DFT results

Compound  Symmetry  Functional  Result
Tl6MgI2Br6  #225  r2SCAN+rVV10 shifted to the HSE06 gap  photon energy at which the direct absorption coefficient reaches 10 μm⁻¹ 3.83 eV; α at 589 nm (direct transitions only) 0.00 per μm; ideal PCE at 0.5 μm absorber thickness (direct transitions only) 2.4 %
Ca3Cu2Zn2Si4  #71  r2SCAN  volume-normalized absorption cross section of a small nanosphere in water (400–700 nm) 13 μm²/μm³; volume-normalized absorption cross section of a small nanosphere in water (700–1350 nm) 9.0 μm²/μm³